{"compound": "Al₂Y", "space_group": "Fd3̄m", "system": "aluminum-site vacancy (VAl)", "method": "r2SCAN meta-GGA", "remark": "this method missed its lab check on diffusion in compounds", "effective formation energy (stoichiometric crystal at 300 °C) [eV]": 1.74}
{"compound": "adatom of silicon on the Si-terminated (021) facet of ZrSi₂ (C49)", "system": "lowest-energy surface reconstruction found within the (1×1) cell", "method": "RPBE", "remark": "not checked against measurements; uses lower magnetic states in which it wasn't relaxed", "effective formation energy (against the bulk, stoichiometric crystal at 300 °C) [eV]": 0.21}
{"compound": "OsSi", "space_group": "Pm3̄m", "system": "Os_Si–V_Si defect complex", "method": "RPBE", "remark": "the same calculation in r2SCAN missed its lab check on diffusion in compounds; uses lower magnetic states in which it wasn't relaxed", "effective formation energy (stoichiometric crystal at 300 °C) [eV]": 4.51}
{"compound": "the Si adatom on Mo/Si-terminated A15 Mo3Si(211)", "system": "ideal cut, lowest-energy termination", "method": "RPBE", "remark": "not checked against measurements; this ideal face wouldn't be stable in equilibrium", "effective formation energy (against the bulk, stoichiometric crystal at 300 °C) [eV]": -0.52}
{"compound": "ScAl", "space_group": "Pm3̄m", "system": "aluminum-site vacancy (VAl)", "method": "r2SCAN meta-GGA", "remark": "this method missed its lab check on diffusion in compounds", "effective formation energy (stoichiometric crystal at 300 °C) [eV]": 0.94}
{"compound": "Al surface vacancy on Al-terminated D0_22-Al₃V(001)", "system": "ideal bulk truncation, energetically most favorable termination", "method": "DFT (PBEsol)", "remark": "not checked against measurements; this ideal face wouldn't be stable in equilibrium", "effective formation energy (against the bulk, stoichiometric crystal at 300 °C) [eV]": -0.16}
{"compound": "the Al adatom on Al-terminated D022 Al3Ti(001)", "system": "ideal cut, lowest-energy termination", "method": "r2SCAN meta-GGA", "remark": "not checked against measurements; uses lower magnetic states in which it wasn't relaxed", "effective formation energy (against the bulk, stoichiometric crystal at 300 °C) [eV]": 0.47}
{"compound": "Al3Ni", "space_group": "Pnma", "system": "Ni on Al's site paired with one Al vacancy", "method": "DFT (PBEsol)", "remark": "the same calculation in r2SCAN missed its lab check on diffusion in compounds; its lowest form is Ni vacancy plus 2 × Ni on Al's site", "effective formation energy (stoichiometric crystal at 300 °C) [eV]": 2.34}
{"compound": "the Al adatom on Al/Zr-terminated L12 Al3Zr(100)", "system": "ideal cut, lowest-energy termination", "method": "r2SCAN meta-GGA", "remark": "not checked against measurements", "effective formation energy (against the bulk, stoichiometric crystal at 300 °C) [eV]": 1.11}
{"compound": "the Si vacancy on Si-terminated MnP-type NiSi(011)", "system": "ideal cut, lowest-energy termination", "method": "RPBE", "remark": "not checked against measurements", "effective formation energy (against the bulk, stoichiometric crystal at 300 °C) [eV]": 0.48}
{"compound": "Al adatom on Al₂La(100) (C15 phase, La-terminated)", "system": "ideal bulk truncation, energetically most favorable termination", "method": "RPBE", "remark": "not checked against measurements; uses lower magnetic states in which it wasn't relaxed; this ideal face wouldn't be stable in equilibrium", "effective formation energy (against the bulk, stoichiometric crystal at 300 °C) [eV]": 0.05}
{"compound": "Ni₂Al₃", "space_group": "P3̄m1", "system": "Ni_Al–V_Al defect complex", "method": "DFT (PBEsol)", "remark": "the same calculation in r2SCAN missed its lab check on diffusion in compounds; its lowest form is Ni vacancy plus 2 × Ni on Al's site", "effective formation energy (stoichiometric crystal at 300 °C) [eV]": 5.02}
{"compound": "Si surface vacancy on C40 VSi₂(101̄1) (Si-terminated)", "system": "lowest-energy surface reconstruction found within the (1×1) cell", "method": "RPBE", "remark": "not checked against measurements; uses lower magnetic states in which it wasn't relaxed; this form of the face wouldn't be stable in equilibrium", "effective formation energy (against the bulk, stoichiometric crystal at 300 °C) [eV]": 0.39}
{"compound": "silicon vacancy on the silicon-terminated (110) face of LuSi in the CrB structure", "system": "ideal bulk truncation, energetically most favorable termination", "method": "RPBE", "remark": "not checked against measurements; uses lower magnetic states in which it wasn't relaxed", "effective formation energy (against the bulk, stoichiometric crystal at 300 °C) [eV]": 0.36}
{"compound": "Ni vacancy on Si-terminated fluorite NiSi2(111)", "system": "ideal bulk truncation, energetically most favorable termination", "method": "RPBE", "remark": "not checked against measurements; which defect holds an off-stoichiometry is unsure; a lower form of the defect may exist; this ideal face wouldn't be stable in equilibrium", "effective formation energy (against the bulk, stoichiometric crystal at 300 °C) [eV]": 0.76}
{"compound": "ZrAl", "space_group": "Cmcm", "system": "Zr–Al vacancy pair", "method": "DFT (PBEsol)", "remark": "the same calculation in r2SCAN missed its lab check on diffusion in compounds", "effective formation energy (stoichiometric crystal at 300 °C) [eV]": 4.36}